Simulation summary

[r²SCAN] Er2RhSi2 (space group C2/m): energy of formation = -1.05 eV per atom
[r²SCAN] YMgRh2IrZn (space group Cmc2_1): energy of formation = -0.57 eV per atom
[r²SCAN] InNb2O6 (space group C2/m): energy of formation = -2.51 eV per atom
[r²SCAN] tetragonal sodium tetrahydridoborate (space group P4_2/nmc): energy of formation = -0.38 eV per atom [experimental value: NaBH4 (Fm-3m): formation enthalpy -191.84 kJ/mol, or -0.33138 eV/atom (single crystal, 298.15 K, solution calorimetry)]
[r²SCAN] Mg2Fe2Tc2O9 (space group P-3c1): energy of formation = -2.02 eV per atom
[r²SCAN] V5PdSb3 (space group P63/mcm): energy of formation = -0.15 eV per atom
[r²SCAN] CaAlSn5 (space group C2/m): energy of formation = -0.19 eV per atom
[r2SCAN+rVV10] CoAgAs (space group P2_1/m): energy of formation = -0.09 eV per atom
[r²SCAN] Mn3Zn2Ge5 (space group Cmcm): energy of formation = -0.01 eV per atom
[r2SCAN+rVV10] Zn3Sn3P4 (space group I-4m2): energy of formation = -0.16 eV per atom
[HSEsol] Cs4Sb2I3Cl9 (space group P4mm): energy of formation = -1.35 eV per atom
[r²SCAN] Sr4CaSi2 (space group C2/m): energy of formation = -0.42 eV per atom
[r²SCAN] V3Fe4Ga (space group Im-3m): energy of formation = -0.04 eV per atom
[r2SCAN+rVV10] K2Mg3SiAs4 (space group C222): energy of formation = -0.67 eV per atom
[r2SCAN+rVV10] Ti2O3(SO4) (space group C2/m): energy of formation = -2.56 eV per atom
[r²SCAN] Ru2CuSn (space group P3): energy of formation = 0.03 eV per atom